Within PET-OMAD-S (machine-learned potential), Sn4Ge7Si (#156) is found to have a VRH shear modulus G of 27.40 GPa, a VRH-averaged elastic modulus E of 70.22 GPa, a single-crystal elastic constant C11 of 91.86 GPa, a single-crystal elastic constant C12 of 37.27 GPa, a single-crystal elastic constant C13 of 28.44 GPa and a single-crystal elastic constant C33 of 110.4 GPa.
Within PET-OMat-S (machine-learned potential), Mn2RhPd (#123) (remark: not the ground state) is found to have a VRH shear modulus G of 65.79 GPa, a VRH-averaged elastic modulus E of 168.3 GPa, a single-crystal elastic constant C11 of 182.2 GPa, a single-crystal elastic constant C12 of 104.3 GPa, a single-crystal elastic constant C13 of 93.87 GPa and a single-crystal elastic constant C33 of 193.1 GPa.
Mg3Pb5S7Se (#160) was studied in PET-MAD-S 1.6 (machine-learned potential), where its VRH shear modulus G equals 32.83 GPa, its VRH-averaged elastic modulus E equals 83.51 GPa, its single-crystal elastic constant C11 equals 92.85 GPa, its single-crystal elastic constant C12 equals 39.31 GPa, its single-crystal elastic constant C13 equals 44.27 GPa and its single-crystal elastic constant C33 equals 110.4 GPa.
Within PET-OMat-S (machine-learned potential), NaCuCl2 (#123) is found to have a VRH shear modulus G of 14.19 GPa, a VRH-averaged elastic modulus E of 37.82 GPa, a single-crystal elastic constant C11 of 54.57 GPa, a single-crystal elastic constant C12 of 28.38 GPa, a single-crystal elastic constant C13 of 27.82 GPa and a single-crystal elastic constant C33 of 61.03 GPa.